Simulation summary

BaMgAl2Si (Imm2) by PET-OMAD-S (machine-learned potential) -> shear modulus (VRH average) 32.84 GPa, modulus of elasticity (Hill average) 80.60 GPa, ν_H 0.227, v_L (polycrystal) 5.147 km/s, transverse wave speed c_T in a polycrystalline solid 3.058 km/s, Debye temperature derived from elastic moduli 354.3 K
W2Mo3S9Se, N substitutional on S (site 8 of 9) in a sheet, 11.1% N-doped by DFT (r2SCAN) (remark: doubtful) -> vacuum work function 5.87 eV
Ru2IrCuAl4 (P4/mmm, no. 123), neutral Ir antisite on the Ru site (site 1 of 2), 32 atoms/cell by DFT (r2SCAN) -> near-Fermi-level density of states (DOS, window half-width ≈ 0.4 eV) 0.258 states/eV per atom
Zr2Ti2CrN5 (R3m, no. 160), neutral missing N atom (next to 6 Ti), 40 atoms/cell by hybrid DFT (HSE06) -> net magnetic moment of the simulation cell (spin only) 8.031 Bohr magnetons, largest atomic spin magnetic moment 2.530 Bohr magnetons
B4P2AsSb (Pmm2), Ga substituting for B (next to 2 P and 2 Sb), 1 in 16 by TASK -> calculated largest gap near E_F 0.503 eV, calculated HOMO-LUMO energy gap ΔE_HL 0.503 eV
Rb2PtTe2 (C2/m, no. 12), Fe substitutional on Pt, 1/7 substitution by PET-OMat-S (machine-learned potential) -> substitutional energy 1.50 eV
LaIn, thin (110)-oriented layer, thickness ≈ 14 Å, Ag substituted for the outermost In by AM05 -> vacuum work function 2.33 eV
Sb2SSe2 (R3m), sheet, 2 layers by TASK -> electron effective mass m* 0.17 m₀